Simulation summary

According to SOGGA11, CuGeSiP3 (space group Cm) (Cm order with 57% unlike pairs) has an electronic DOS in a window of about ±0.4 eV centered on the Fermi energy of 0.237 states/eV per atom.
At the PBEsol level, Ge6S5 (space group C2/m, No. 12) shows an electronic DOS in a window of about ±0.4 eV centered on the Fermi energy of 0.312 states/eV per atom.
According to PBEsol, spinel copper thiochromite (I41/amd before relaxation) has an electronic DOS in a window of about ±0.4 eV centered on the Fermi energy of 0.433 states/eV per atom and a maximum site-projected spin moment of 2.627 μ_B.
At the rVV10+SOC level, ZrMn2Zn3 (space group P4/mmm) (-3% biaxial strain in the (001) plane) shows an electronic DOS in a window of about ±0.4 eV centered on the Fermi energy of 0.708 states/eV per atom, a maximum site-projected spin moment of 3.291 μ_B and a largest absolute orbital contribution to an atom's magnetic moment of 0.010 μ_B.
According to PBEsol, Ge3Nb3N4O6 (space group Amm2) has an electronic DOS in a window of about ±0.4 eV centered on the Fermi energy of 0.214 states/eV per atom.
At the r²SCAN level, RuSr2BaSb2O6 (space group P3m1, No. 156) (+3% biaxial strain in (0001), no Poisson relaxation) shows an electronic DOS in a window of about ±0.4 eV centered on the Fermi energy of 0.317 states/eV per atom, an elastic strain energy of 18.25 meV/atom and a mean in-plane normal stress in the tension-positive convention of 5.857 GPa.
According to LDA, W3SnSe5Te3 (space group P3m1, No. 156) (using the VW3Se5Te3 cell parameters) has an electronic DOS in a window of about ±0.4 eV centered on the Fermi energy of 0.506 states/eV per atom.
At the HSE06 level, Ni5Co2Pt4 (space group Cm) (on the lattice of Ni5Co2Cu4) shows an electronic DOS in a window of about ±0.4 eV centered on the Fermi energy of 0.360 states/eV per atom, a spin polarization near the Fermi level of -43.61 % and a maximum site-projected spin moment of 2.176 μ_B.
At the PBEsol level, molybdenum triselenide (MoSe3) (space group P21/c, No. 14) shows an electronic DOS in a window of about ±0.4 eV centered on the Fermi energy of 0.443 states/eV per atom.
According to HSE06, VTaRu2O8 (space group Imm2, No. 44) (biaxial ε∥ = +1.2%, (010) plane) has an electronic DOS in a window of about ±0.4 eV centered on the Fermi energy of 0.271 states/eV per atom.
According to PBEsol, Ga2In3Sc2N7 (space group I4mm, No. 107) has an electronic DOS in a window of about ±0.4 eV centered on the Fermi energy of 0.082 states/eV per atom.
At the r²SCAN level, SnMn3Sc8N2 (space group Amm2, No. 38) shows an electronic DOS in a window of about ±0.4 eV centered on the Fermi energy of 0.816 states/eV per atom, a spin polarization near the Fermi level of -11.58 % and a maximum site-projected spin moment of 4.216 μ_B.